DFT results

At the r2SCAN+rVV10 level, SnGeSb2Te5(010) in Cm, no. 8 (12.2 Å thick) shows an electron affinity of 4.0 eV.

According to hybrid DFT (HSE06), a sheet of GeSb2Se2Te2 in R3m (2 layers) (remark: doubtful) has an electron affinity of 4.5 eV.

At the DFT-PBEsol level, the (11-20) surface of Sn2GeSi in R3m (6.4 Å film, hydrogen-capped) shows an electron affinity of 3.7 eV.

At the WC level, wurtzite CdTe(10-10) in P6_3mc, no. 186 (16.1 Å thick) shows an electron affinity of 4.3 eV. Experimentally, CdTe (F-43m) has an electron affinity of 4.28 eV (p-type).